Calculated properties

Within DFT (PBE), a free-standing 2D crystal of Sb3InSe2Te4 (ΔL/L0 = +1.5% along the in-plane direction orthogonal to a shortest lattice vector, other dimensions clamped) is found to have a strain energy of 1.028 meV per atom and an in-plane uniaxial stress (+ tensile, − compressive) of 0.711 N/m.
Within r2SCAN meta-GGA, Sc2AsPO8 (space group I-4m2) (under biaxial strain of -1.5% in the (001) plane) is found to have a calculated electronic band gap of 5.0 eV.
Within TPSS, Pb2TiSnO6 (space group Amm2) (remark: doubtful: the cell's symmetry or starting geometry may have kept it from a lower structure) is found to have a calculated electronic band gap of 2.3 eV.
Within DFT (PBE), PdRuFe4 (space group Cmme) (under biaxial strain of +2.4% in the (001) plane) is found to have a DOS within ~0.4 eV of EF of 0.984 states/eV per atom, an electron spin polarization in an energy window around EF of -16.64 %, a largest single-site spin moment (m_max) of 2.788 Bohr magnetons and an average in-plane stress (σxx + σyy)/2 (tensile > 0) of 6.735 GPa.